formula  symmetry  case  functional  remark  result
ordered Sr₀.₅Ca₀.₅O₂  C2  +1.5% biaxial strain in the (001) plane  PET-OMat-S (machine-learned potential)  -  volume 14.6 Å³ per atom
MgHg₂Se₃  Cmc2₁  -  MVS  -  theoretical band gap 1.62 eV
Pb₂Si  P3m1  -  DFT-PBEsol  -  elastic constant C33 67.30 GPa; elastic constant C44 13.82 GPa; Poisson's ratio (Hill average) 0.333; longitudinal speed of sound in a polycrystal 2.837 km/s; transverse speed of sound in a polycrystal 1.420 km/s; elastic Debye temperature 147.7 K
Ba₃Sc₄O₉  R-3  +4.5% biaxial strain in the (11-20) plane, other dimensions held  DFT-r2SCAN  without LO-TO splitting  highest zone-center phonon frequency 642 cm⁻¹